Calculated properties

With r²SCAN-D4/SMD//B3LYP-D4, we obtain for Si–O bond cleavage in SiF<sub>3</sub>-OSn(OH)<sub>3</sub> (tin silicate cluster model) by OH⁻ in aqueous solution (associative pathway, 3 additional explicit waters, etchant concentration 1 mol/L) (remark: this method missed its lab check; in ωB97M-V/SMD it lies below a neighboring minimum, so is no barrier from that side; includes the metal's uptake of water; the metal may hold too few waters; forms with a further bridge, which can be much lower, were left out) a free energy of the H-transfer transition state TS4 relative to the isolated reactants at 25 °C of -117.2 kJ/mol.
Calculations on the sublimation 1/2 In2(C4H7O3)2(Me)4(s) → InC6H13O3(g) (C4H7O3 has SMILES COC(=O)C(C)[O-]) (molecular crystal, space group P21) with r²SCAN-D4//rev-vdW-DF2 (remark: the same calculation in rev-vdW-DF2 missed its lab check on differences between like compounds) yield a vibrationless sublimation energy Δ<sub>sub</sub>E at 0 K of 141.2 kJ/mol and a Δ<sub>sub</sub>H at 298 K of 134.4 kJ/mol.
With harmonic transition-state theory on optB88-vdW//rev-vdW-DF2, we obtain for the reaction Ni(iPr-dad)2* → Ni(CH3CH(CH3)NCHCHNC(CH3)CH3)(iPr-dad)* + H* on Ni/Si-terminated NiSi(111) precovered with 1.3 N(CH3)2 per nm² (1.54 nm² cell, iPr-dad: 1,4-diisopropyl-1,4-diazabutadiene) (remark: the same calculation in rev-vdW-DF2 missed its lab check on clean surfaces' barriers; may be too fast, as any rise to the separated fragments isn't counted) a 200 °C forward rate constant, log10(k/s⁻¹) of 4.9, a 300 °C forward rate constant, log10(k/s⁻¹) of 6.4 and a 400 °C forward rate constant, log10(k/s⁻¹) of 7.4.
Calculations on W–O bond cleavage in WO<sub>2</sub>(OH)-OWO<sub>2</sub>OH (a cluster model of WO<sub>3</sub>) by HF in aqueous solution (2 additional explicit water molecules, 1 M etchant, pathway in which the metal first binds the incoming group) with ωB97M-V/SMD//B3LYP-D4 (remark: this method missed its lab check; the change with temperature is unreliable; a lower path may exist; rough, as its top isn't a saddle; the metal has fewer neighbors than in many solids, so may react far more easily than its film; the metal may hold too few waters; ωB97M-V's barriers on metals are below measured ones; forms with a further bridge, which can be much lower, were left out) yield a Gibbs free energy of activation ΔG‡ at 80 °C for the greatest climb from the reactants or any previously reached minimum of 47.4 kJ/mol and a log10(k<sub>Eyring</sub>/s⁻¹) per bond at 80 °C with 1 mol/L etchant of 5.9.